Calculated properties

Mo (molybdenum) (Im$\bar{3}$m, No. 229), O-O pair (interstitial O), 108-site supercell; DFT (r2SCAN) (remark: not checked against measurements; the interaction reaches far, so further shells and periodic images may matter; only an order of magnitude, with no vibrational entropy); equilibrium log₁₀[c$_{pair}$/(c$_{1}$ c$_{2}$)] in dilute solution at 100 °C (c$_{1}$ and c$_{2}$ for unpaired atoms, all concentrations per host atom): 12.7; equilibrium log₁₀[c$_{pair}$/(c$_{1}$ c$_{2}$)] in dilute solution at 400 °C (c$_{1}$ and c$_{2}$ for unpaired atoms, all concentrations per host atom): 7.1
Ru (P63/mmc), Ta-N pair (Ta on Ru's site and interstitial N), 96-site supercell; PBEsol on rescaled r²SCAN geometries (remark: not checked against measurements; only an order of magnitude, with no vibrational entropy); equilibrium log₁₀[c$_{pair}$/(c$_{1}$ c$_{2}$)] in dilute solution at 100 °C (c$_{1}$ and c$_{2}$ for unpaired atoms, all concentrations per host atom): 8.4; equilibrium log₁₀[c$_{pair}$/(c$_{1}$ c$_{2}$)] in dilute solution at 400 °C (c$_{1}$ and c$_{2}$ for unpaired atoms, all concentrations per host atom): 5.0